crystal; space group; system; method; remark; ⁶⁹Ga quadrupole coupling constant [MHz]; atomic spin population (Voronoi partitioning) [electrons]
beta-Ga2O3; C2/m, #12; Sb incorporated on the Ga sublattice, charge +1, spin 1/2, on the Ga site with 6 O at a mean 2.00 Å, about Cs symmetry, nucleus: Ga with 4 O at 1.82 to 1.85 Å, 3.42 Å from the atom with the most spin, mean of 2 alike; DD-PBE0 on HSE06 geometries; this charge is never the stable one; -24.0; 0.008
GaInO4Zn; P2/m, #10; N-vacancy pair (N(O)–V(In)), Ga and Zn ordered in rows, charge -1, spin 1/2, on the In site with 6 O at a mean 2.19 Å and the O site with 1 Ga and 3 In at a mean 2.15 Å, about C1 symmetry, nucleus: Ga with 4 O at 1.83 to 2.09 Å and 1 N at 2.00 Å, 2.0 Å from the atom with the most spin; r²SCAN on HSE06 geometries; this charge is never the stable one; -21.3; -0.002
hexagonal GaN; -; As-Mn pair (As(N)–Mn(Ga)), charge +2, spin 1, about C3v symmetry, nucleus: Ga with 4 N at 1.94 to 1.98 Å, 4.75 Å from the atom with the most spin; r²SCAN on HSE06 geometries; -; 13.2; 0.001
sapphire (Al2O3); -; Ga-Si pair (Ga(Al)–Si(Al)), charge 0, spin 1/2, about C3 symmetry, nucleus: Ga with 3 O at 1.96 Å, part of the defect and with the most spin; PBEsol on HSE06 geometries; this charge is never the stable one; 34.0; 0.391
wurtzite OZn; P6_3mc, #186; Ag-Ga pair (Ag(Zn)–Ga(Zn)), charge +1, spin 1/2, about C1 symmetry, nucleus: Ga with 4 O at 1.83 to 1.87 Å, part of the defect, 3.53 Å from the atom with the most spin; r²SCAN on HSE06 geometries; -; -11.2; 0.000
4H-CSi; -; Ga-F pair (Ga(Si)–F(i)), 4H polytype, charge -1, spin 1/2, on the hexagonal site of Si, about C1 symmetry, nucleus: Ga with 3 C at 1.93 to 2.00 Å and 1 F at 1.95 Å, part of the defect, 2.51 Å from the atom with the most spin; r²SCAN on HSE06 geometries; this charge is never the stable one; 85.5; 0.041